Calculated properties

tetragonal RuMnBaP2(100) slab (I-4m2), d_slab = 5.8 Å | WC | calculated band gap Eg: 0.00 eV
rhombohedral Zn3CdMgTe5(11-20) slab (R3m), d_slab = 4.4 Å | r2SCAN | calculated band gap Eg: 2.82 eV
LaY2RhPd2Sn3 (Amm2) | HSE06 | calculated band gap Eg: 0.00 eV
Fe2Pd5 (C2/c) | HSE06 | calculated band gap Eg: 0.00 eV